[MACE-MPA-0 (machine-learned potential)] Ti3Ta5C4 [Cm] (remark: doubtful: the cell and its end members may not have kept one structure): ΔE_mix vs. P-3m1 Ti2C and P-3m1 Ta2C = -14.60 meV per atom